An O atom (in C5O5W; bonded to C, and to Ti of the surface; one of 4 alike) of the adsorbed product of the step W(CO)6 → W(CO)5* + CO* on pristine TiN (100) facet (0.86 nm⁻² coverage) was studied in RPBE ΔSCF on r2SCAN+rVV10 geometries (remark: its lab check passed, but had no case like this; the program warned about the relaxation's electronic state; the product may have lower forms), where its core-level O 1s binding energy (from the Fermi level, calibrated to one measured line) equals 532.75 eV. An O atom (bonded to C, and to Si of the surface) of intact adsorbed CO2 on adsorbate-free (100) surface of Si0.5Ge0.5 with p(2×2)-ordered tilted dimers (0.82 nm⁻² coverage) was studied in r2SCAN ΔSCF on r2SCAN+rVV10 geometries (remark: one random arrangement of the alloy), where its core-level O 1s binding energy (from the vacuum level of the adsorbate-free surface, calibrated to one measured line) equals 536.54 eV. An O atom (bonded to C) of intact adsorbed CO on bare m-HfO2(-111) surface (0.76 nm⁻² coverage) was studied in HSE06 ΔSCF on r2SCAN+rVV10 geometries (remark: its lab check passed, but had no case like this; less sure, as electrons probably drifted into a level that the hole pulls down), where its core-level O 1s binding energy (from the vacuum level of the adsorbate-free surface, calibrated to one measured line) equals 541.09 eV and its core-level O 1s binding-energy shift (relative to the substrate's own line) equals 5.60 eV. Within r2SCAN ΔSCF on r2SCAN+rVV10 geometries, a surface O atom (bonded to Si, and to Al of the adsorbate; 0.3 Å below the adsorbate-free surface's top heavy atom) beside the adsorbed product of the step O-AlEt2* → O-Al(CH2CH2)* + C2H6 (earlier: AlEt3 monomer binds at O-H and loses Et as C2H6) on silanol-terminated SiO2 (α-cristobalite, (101) face) with 4.9 single ≡Si–OH sites per nm² (0.61 nm⁻² coverage) (remark: its lab check passed, but had no case like this; the product may have lower forms) is found to have a core-level O 1s binding energy (from the vacuum level of the adsorbate-free surface, calibrated to one measured line) of 536.94 eV, a core-level O 1s binding-energy shift (relative to the substrate's own line) of -1.03 eV, an initial-state part of the O 1s shift (relative to the substrate's own line) of -0.89 eV and a final-state (screening) part of the O 1s shift (relative to the substrate's own line) of -0.14 eV. Within r2SCAN ΔSCF on r2SCAN+rVV10 geometries, an O atom (in C4FeO4; bonded to C; 2.7 Å above the adsorbate-free surface's top heavy atom; one of 2 alike) of the adsorbed product of the step Fe(CO)5 → Fe(CO)4* + CO on hydroxylated α-Al2O3(0001) (15.3 bridging OH/nm²) (0.73 nm⁻² coverage) (remark: its lab check passed, but had no case like this; the product may have lower forms; less sure, as electrons probably drifted into a level that the hole pulls down) is found to have a core-level O 1s binding energy (from the vacuum level of the adsorbate-free surface, calibrated to one measured line) of 537.96 eV, a core-level O 1s binding-energy shift (relative to the substrate's own line) of 3.72 eV and a final-state (screening) part of the O 1s shift (relative to the substrate's own line) of 0.07 eV. A surface O atom (bonded to 2 Ti, and to Hf of the adsorbate; level with the adsorbate-free surface's top heavy atom; one of 3 alike) beside the adsorbed product of the step Hf(NMe2)3* → Hf(NMe2)2* + NMe2* (earlier: Hf(NMe2)4 dissociates at its bond to NMe2) on clean anatase TiO2(101) surface (0.86 nm⁻² coverage) was studied in PBEsol ΔSCF on r2SCAN+rVV10 geometries (remark: its lab check passed, but had no case like this; the product may have lower forms), where its core-level O 1s binding energy (from the vacuum level of the adsorbate-free surface, calibrated to one measured line) equals 535.69 eV and its core-level O 1s binding-energy shift (relative to the substrate's own line) equals 0.02 eV. Within HSE06 ΔSCF on r2SCAN+rVV10 geometries, a surface O atom (bonded to H and Zr, and to Hf of the adsorbate; 0.9 Å above the adsorbate-free surface's top heavy atom) beside intact adsorbed HfI4 on monoclinic ZrO2(-111) hydroxylated to 4.5 bridged OH groups/nm² (0.75 nm⁻² coverage) (remark: its lab check passed, but had no case like this; a bond of the surface opens) is found to have a core-level O 1s binding energy (from the vacuum level of the adsorbate-free surface, calibrated to one measured line) of 536.39 eV and a core-level O 1s binding-energy shift (relative to the substrate's own line) of 1.76 eV. A surface O atom (bonded to H and 3 Zn; donating an H bond to O; 1.8 Å below the adsorbate-free surface's top heavy atom) beside reacted acetylacetone (enol) (split into C5H7O2 (on Zn) and H (on O)) on hydroxylated wurtzite ZnO(10-10), with 3.0 terminal OH, 3.0 bridging OH and 3.0 H2O per nm² of surface (0.75 nm⁻² coverage) was studied in r2SCAN ΔSCF on r2SCAN+rVV10 geometries (remark: other products may be lower), where its core-level O 1s binding energy (from the vacuum level of the adsorbate-free surface, calibrated to one measured line) equals 536.55 eV, its core-level O 1s binding-energy shift (relative to the substrate's own line) equals 1.60 eV, its initial-state part of the O 1s shift (relative to the substrate's own line) equals 0.63 eV and its final-state (screening) part of the O 1s shift (relative to the substrate's own line) equals 0.97 eV. An O atom (bonded to 3 Al at 1.74 to 1.93 Å; 2.8 Å from the defect's centre; 3.1 Å into the amorphous Al2O3 from the electrode's outer plane) at H on O's site (1.0 Å outside the electrode's outer plane) in a stack of Mo(110)/amorphous Al2O3/Mo(110) with an excess of 6.2 O atoms nm⁻² was studied in LAK ΔSCF on r2SCAN geometries (remark: atoms' shifts narrowly missed their lab check; one small model of the interface; the stack has a lower, rebuilt form; the oxide's binding energies are probably too high), where its core-level O 1s binding energy (from the Fermi level, calibrated to one measured line) equals 531.37 eV. Within r2SCAN ΔSCF, an O atom (bonded to 4 Hf at 2.15 to 2.33 Å; 2.4 Å from the defect's centre; 4.1 Å into the monoclinic HfO2(010) from the electrode's outer plane) at H on O's site (1.8 Å into the monoclinic HfO2(010) from the electrode's outer plane) in a stack of (010)-oriented monoclinic HfO2 between (110)-oriented molybdenum electrodes with an additional 5.6 oxygen atoms per square nanometre (remark: atoms' shifts narrowly missed their lab check; one small model of the interface; the oxide's binding energies are probably too high) is found to have a core-level O 1s binding energy (from the Fermi level, calibrated to one measured line) of 531.36 eV. Within PBEsol ΔSCF on r2SCAN+rVV10 geometries, a surface O atom (bonded to 4 La; 0.7 Å below the adsorbate-free surface's top heavy atom) beside intact adsorbed aniline on bare h-La2O3(0001) (0.83 nm⁻² coverage) (remark: its lab check passed, but had no case like this; a little less sure, as it converged slowly) is found to have a core-level O 1s binding energy (from the vacuum level of the adsorbate-free surface, calibrated to one measured line) of 533.25 eV. An O atom (in C11H10Co2O5; bonded to C, and to W of the surface; one of 2 alike) of the adsorbed product of the step CCTBA → CO* + C11H10Co2O5* (CCTBA dissociates at its Co-C bond) on W(110) (clean surface) (0.88 nm⁻² coverage) was studied in PBEsol ΔSCF on r2SCAN+rVV10 geometries (remark: its lab check passed, but had no case like this; the product may have lower forms), where its core-level O 1s binding energy (from the Fermi level, calibrated to one measured line) equals 530.96 eV. A surface O atom (bonded to 2 H and In; donating an H bond to Cl, donating an H bond to O; 0.6 Å above the adsorbate-free surface's top heavy atom) beside reacted HCl (split into Cl (on In) and H (on O)) on hydroxylated cubic bixbyite In2O3(111) (3.4 bridging OH/nm²) (0.56 nm⁻² coverage) was studied in PBEsol ΔSCF on r2SCAN+rVV10 geometries (remark: its lab check passed, but had no case like this; other products may be lower), where its core-level O 1s binding energy (from the vacuum level of the adsorbate-free surface, calibrated to one measured line) equals 537.66 eV and its core-level O 1s binding-energy shift (relative to the substrate's own line) equals 3.60 eV. An O atom (bonded to H and C; donating an H bond to O) of intact adsorbed hexafluoroacetylacetone (enol) on pristine Cu2O (111) facet (0.81 nm⁻² coverage) was studied in r2SCAN ΔSCF on r2SCAN+rVV10 geometries (remark: its lab check passed, but had no case like this; another termination may be more stable; the surface is metastable, as it has a lower form; includes a rearrangement of the slab; at best metastable, as a reacted form is lower), where its core-level O 1s binding energy (from the vacuum level of the adsorbate-free surface, calibrated to one measured line) equals 537.65 eV, its core-level O 1s binding-energy shift (relative to the substrate's own line) equals 1.92 eV, its initial-state part of the O 1s shift (relative to the substrate's own line) equals -0.22 eV and its final-state (screening) part of the O 1s shift (relative to the substrate's own line) equals 2.14 eV.